First-principles data

According to r²SCAN, ordered W0.5Mo0.5 in R3, No. 146 has an atomic volume of 16.1 Å³/atom.

According to SevenNet-0 (machine-learned potential), RuNiSn8 in I-4c2 has an atomic volume of 23.3 Å³/atom.